Simulation summary

At the GGA-PBEsol level, monoclinic Al2TaNbO8 in No. 8 shows a heat of formation of -2.99 eV/atom.

According to DFT-LDA, IrPt4Ag3 in P3m1 (remark: doubtful) has a net spin moment of 0.00 μ_B/atom.

According to r²SCAN, hexagonal calcium zinc oxysulfide in No. 186 has a mean atomic volume of 17.3 Å3/atom.

According to MACE-MPA-0 (machine-learned potential), UCoAl4 in P-62m (+1% uniaxial strain along [0001]) has a total energy per atom referenced to zero strain of 0.733 meV per atom and a uniaxial stress (tension positive) of 1.440 GPa.